1. a-InGaZnO4 model prepared by cooling at 3 K/ps, Ga atom (bonded to 4 O; 3.82 Å from the defect) at an O vacancy holding one H (charge -1; as H on metal; the missing O was bonded to 1 In, 1 Ga and 1 Zn; nearest metals In at 1.7 Å, Ga at 1.8 Å, Zn at 2.1 Å, Zn at 2.8 Å and Ga at 3.1 Å): LAK on r2SCAN geometries (remark: such values missed their lab check; a learned potential made the glass; metals trap two of the electrons, and in HSE06 such forms are almost never as stable as charge +1) ⁷¹Ga NMR quadrupolar coupling parameter C_Q -17.3 MHz
2. In-Ga-Zn oxide (amorphous, 2:1:1 metal atomic ratio), Ga atom (bonded to 4 O; 3.85 Å from the defect) at an O vacancy holding one H (charge -1; as H on metal; the missing O was bonded to 1 In, 1 Ga and 1 Zn; nearest metals In at 2.2 Å, In at 2.6 Å, Ga at 3.3 Å, Zn at 3.6 Å and Ga at 3.8 Å): r²SCAN (remark: such values missed their lab check; a learned potential made the glass; it may ionize in a larger cell; metals trap two of the electrons, and in HSE06 such forms are almost never as stable as charge +1; includes a lasting rearrangement of the glass) ⁷¹Ga NMR quadrupolar coupling parameter C_Q 10.1 MHz, quadrupole asymmetry parameter η 0.52